DFT results

PET-OMat-S (machine-learned potential) gives trigonal PdAuCoSn2 [No. 156] an enthalpy of formation of -0.16 eV per atom.
DFT-LDA predicts that trigonal Zn2MnI6 [No. 162] (remark: doubtful: it includes the strain energy of another functional's geometry) has an enthalpy of formation of -0.68 eV per atom.
r²SCAN predicts that orthorhombic Sc2Ru3Ga [No. 65] has an enthalpy of formation of -0.53 eV per atom.
r²SCAN predicts that Ti4CuAg [P4/mmm] has an enthalpy of formation of -0.09 eV per atom.
r²SCAN gives LaIn [Imma] an enthalpy of formation of -0.64 eV per atom.
GGA-PBEsol gives orthorhombic MgZn2Ge3 [No. 65] an enthalpy of formation of 0.08 eV per atom.
rVV10 gives monoclinic Sn2ZrSe5Te [No. 8] an enthalpy of formation of -0.55 eV per atom.
r2SCAN-L predicts that Ba4O3F [Pm-3m] has an enthalpy of formation of -2.72 eV per atom.